We ran r2SCAN on HSE06 geometries on the Ti_Hf–F_O pair in o-HfO2 in Pca2_1, orthorhombic (defect charge -1, spin quantum number 1, O lattice site coordinated to 3 Hf, ⟨d⟩ = 2.10 Å, point symmetry approx. C1) (remark: the electron may be partly the host's own) and found that its total spin population on the F atoms is 0.03 electrons, its total spin population on the Hf atoms is 0.13 electrons, its total spin population on the O atoms is 0.23 electrons and its total spin population on the Ti atoms is 1.60 electrons.